freestanding (101)-oriented HfO2 thin film 8 cation layers thick, cut from the ferroelectric orthorhombic Pca2_1 phase, uncapped clean surfaces, c-axis polar by LDA on r2SCAN+rVV10 geometries (remark: not checked against measurements; it may have no barrier to the lower form; only metastable) -> E_vac at the face with positive polarisation charge referenced to E_vac at the face with negative polarisation charge -2.40 eV
freestanding (011)-oriented Hf0.5Zr0.5O2 thin film 8 cation layers thick, cut from the ferroelectric orthorhombic Pca2_1 phase, polar c axis, layer-by-layer Hf/Zr ordering, OH⁻ and H⁺ adsorbed on the positive and negative faces respectively, each at 2 per 37 Å² by r2SCAN+rVV10 (remark: not checked against measurements; sensitive to the arrangement of H) -> E_vac at the face with positive polarisation charge referenced to E_vac at the face with negative polarisation charge 0.85 eV